compound  space group  case  functional  remark  result
W2Ta2CN3  Imm2  (100)-oriented surface, thickness t = 7.3 Å  DFT-PBEsol  -  mean density of states in a window of roughly ±0.2 eV centred on EF 0.458 states/eV per atom
YB6  Pm-3m  neutral Y-site vacancy, 28-site supercell, μ_Y at the Y-rich limit  DFT (LDA)  doubtful  defect formation energy 3.5 eV
ordered Ta0.5Nb0.5WS0.5Se3.5  Pm  -  PET-OMat-S (machine-learned potential)  doubtful: it includes the strain energy of another functional's geometry  ΔH_mix relative to Nb2W2SSe7 (Pm) and Ta2W2SSe7 (Pm) -0.614 meV atom⁻¹
CuLi2O2  Immm  (010)-oriented surface, thickness t = 7.2 Å  DFT (LDA)  -  mean density of states in a window of roughly ±0.2 eV centred on EF 0.191 states/eV per atom; spin polarization ratio near the Fermi energy -0.30 %; largest local spin magnetic moment μ_spin 0.504 Bohr magnetons